DFT results

## Ni4ZrMg (space group F-43m, no. 216)
DFT (r2SCAN) results
unscreened plasma energy ħω_pl: 2.7 eV
rms Fermi velocity: 0.29 ×10⁶ m/s
N(E_F) for both spins: 0.42 per eV per atom
electron–phonon coupling constant λ: 0.14
electron–phonon transport coupling constant λ_tr: 0.15
phonon energy at which the cumulative transport electron-phonon coupling reaches half its total: 18 meV

## Sc5Bi4Te (space group I4/m)
PBEsol + spin-orbit coupling results
a-axis plasma energy: 3.1 eV
plasma energy along the c axis: 3.1 eV

## AlTiN2 (space group P4/mmm)
DFT (r2SCAN) results
a-axis plasma energy: 6.2 eV
plasma energy along the c axis: 5.5 eV

## Ga3Pd2La (space group P6/mmm, no. 191)
DFT (r2SCAN) results
unscreened plasma energy ħω_pl: 5.7 eV
rms Fermi velocity: 0.78 ×10⁶ m/s
N(E_F) for both spins: 0.37 per eV per atom
electron–phonon coupling constant λ: 0.53
electron–phonon transport coupling constant λ_tr: 0.54
phonon energy at which the cumulative transport electron-phonon coupling reaches half its total: 11 meV

## Rh3Er2Si (space group R-3m, no. 166)
DFT (r2SCAN) results
unscreened plasma energy ħω_pl: 4.5 eV
rms Fermi velocity: 0.52 ×10⁶ m/s
N(E_F) for both spins: 0.49 per eV per atom
electron–phonon coupling constant λ: 0.49
electron–phonon transport coupling constant λ_tr: 0.47
phonon energy at which the cumulative transport electron-phonon coupling reaches half its total: 14 meV

## SmB2C2 (space group P4/mbm)
DFT (r2SCAN) results
unscreened plasma energy ħω_pl: 5.2 eV
rms Fermi velocity: 0.78 ×10⁶ m/s
logarithmic average phonon frequency ω_log: 36 meV
root-mean-square phonon energy ħω_2 weighted by electron–phonon coupling: 55 meV
EPC constant λ × second moment of the phonon energy ⟨ω²⟩: 1400 meV²
λ-weighted median phonon energy: 35 meV

## AlZnIr2 (space group P4/mmm, no. 123)
PBEsol + spin-orbit coupling results
unscreened plasma energy ħω_pl: 6.2 eV
rms Fermi velocity: 0.87 ×10⁶ m/s
N(E_F) for both spins: 0.26 per eV per atom
electron–phonon coupling constant λ: 0.15
electron–phonon transport coupling constant λ_tr: 0.15
phonon energy at which the cumulative transport electron-phonon coupling reaches half its total: 14 meV

## CrB-type YGe (space group Cmcm, no. 63)
DFT (r2SCAN) results
unscreened plasma energy ħω_pl: 3.9 eV
rms Fermi velocity: 0.54 ×10⁶ m/s
N(E_F) for both spins: 0.44 per eV per atom
electron–phonon coupling constant λ: 0.32
electron–phonon transport coupling constant λ_tr: 0.37
phonon energy at which the cumulative transport electron-phonon coupling reaches half its total: 18 meV

## Ir3VY2 (space group R-3m, no. 166)
PBEsol + spin-orbit coupling results
unscreened plasma energy ħω_pl: 4.1 eV
rms Fermi velocity: 0.41 ×10⁶ m/s
N(E_F) for both spins: 0.66 per eV per atom
electron–phonon coupling constant λ: 0.36
electron–phonon transport coupling constant λ_tr: 0.35
phonon energy at which the cumulative transport electron-phonon coupling reaches half its total: 18 meV

## GaNiCa2 (space group R3m, no. 160)
DFT (r2SCAN) results
a-axis plasma energy: 4.7 eV
plasma energy along the c axis: 4.1 eV

## ZnNb2Hf2 (space group I4/mmm, no. 139)
PBEsol + spin-orbit coupling results
unscreened plasma energy ħω_pl: 5.1 eV
rms Fermi velocity: 0.40 ×10⁶ m/s
logarithmic average phonon frequency ω_log: 14 meV
root-mean-square phonon energy ħω_2 weighted by electron–phonon coupling: 16 meV
EPC constant λ × second moment of the phonon energy ⟨ω²⟩: 220 meV²
λ-weighted median phonon energy: 16 meV

## RuZr6Te2 (space group P-62m, no. 189)
DFT (r2SCAN) results
unscreened plasma energy ħω_pl: 3.5 eV
rms Fermi velocity: 0.40 ×10⁶ m/s
logarithmic average phonon frequency ω_log: 12 meV
root-mean-square phonon energy ħω_2 weighted by electron–phonon coupling: 15 meV
EPC constant λ × second moment of the phonon energy ⟨ω²⟩: 130 meV²
λ-weighted median phonon energy: 13 meV

## Ga6Zr10N (space group P-31m, no. 162)
DFT (r2SCAN) results
a-axis plasma energy: 1.9 eV
plasma energy along the c axis: 3.3 eV

## D022 Al3Hf
DFT (r2SCAN) results
a-axis plasma energy: 5.2 eV
plasma energy along the c axis: 4.7 eV

## LaRu3B2 (space group P6/mmm)
DFT (r2SCAN) results
unscreened plasma energy ħω_pl: 4.5 eV
rms Fermi velocity: 0.42 ×10⁶ m/s
N(E_F) for both spins: 0.61 per eV per atom
electron–phonon coupling constant λ: 0.68
electron–phonon transport coupling constant λ_tr: 0.72
phonon energy at which the cumulative transport electron-phonon coupling reaches half its total: 16 meV

## Ga2MgSc2 (space group P4/mbm, no. 127)
DFT (r2SCAN) results
unscreened plasma energy ħω_pl: 3.5 eV
rms Fermi velocity: 0.38 ×10⁶ m/s
N(E_F) for both spins: 0.63 per eV per atom
electron–phonon coupling constant λ: 0.41
electron–phonon transport coupling constant λ_tr: 0.44
phonon energy at which the cumulative transport electron-phonon coupling reaches half its total: 18 meV